Computed values

NaCl-type ScS, Cr(Sc) defect, site fraction 1/16 by r2SCAN → spin polarization P close to the Fermi level 1.55 %
Pt5Ag intermetallic [No. 123] by PET-MAD-S 1.6 (machine-learned potential) → ΔH_f 0.00 eV/atom
SrPdZnGa intermetallic [No. 160], Ba(Sr) defect, site fraction 1/8 by r2SCAN → energy of substitution 0.12 eV
SrRuP2O8 [C2/m] by HSE06 → calculated ε(lowest unoccupied) − ε(highest occupied) 1.973 eV, maximum spin magnetic moment on a single atom 1.293 Bohr magnetons
V2W [P63/mmc] by HSE12 → calculated E_g 0.00 eV
Li2AuSn2 intermetallic [No. 70], Ag(Au) defect, site fraction 1/6 by r2SCAN → density of states N(E) averaged over approximately E_F ± 0.4 eV 0.238 states/eV per atom
TaIrNiZn intermetallic [No. 119], Pt(Ir) defect, site fraction 1/8 by PBEsol+DMFT → largest screened d-shell local moment in the paramagnetic phase 0.111 Bohr magnetons, max. d-shell μ_inst 1.021 Bohr magnetons
Co3Si [P63/mmc], V substituting for Co, 1 in 18 by HSEsol → density of states N(E) averaged over approximately E_F ± 0.4 eV 0.470 states/eV per atom
GaAlPSb [Cm], (010) surface, 4.1 Å film by HSE06 → avg. NN distance r_NN 2.374 angstrom, film thickness t from the outermost nuclear positions 3.385 angstrom, shortest interatomic distance 2.290 angstrom
MnCd2SbO6 [No. 12], Bi(Cd) defect, site fraction 1/8 by PBEsol (remark: not the ground state) → net magnetic moment of the simulation cell (spin only) 17 Bohr magnetons, maximum spin magnetic moment on a single atom 3.554 Bohr magnetons
TaRh intermetallic [No. 10] by TM → density of states N(E) averaged over approximately E_F ± 0.2 eV 0.943 states/eV per atom
ZrCoNiZn [F-43m], neutral Ni-on-Co antisite, 32-atom cell by r2SCAN (remark: doubtful) → maximum spin magnetic moment on a single atom 1.234 Bohr magnetons